Simulation summary

Task: estimate the r²SCAN+rVV10 result for a top Mn atom (originally bonded to 5 Cl) carrying 1 C2H5 (the surface has 1 Cl fewer) on MnCl2(10-14) slab (1.58 nm² surface cell).
Answer: net Bader charge on the Mn atom 1.37 e, net Bader charge of all ligands -0.56 e, outward relaxation of the Mn atom -0.03 Å, shortest bond distance from the Mn atom to the surface 2.43 Å and remaining back-bond count of the Mn atom to the surface 3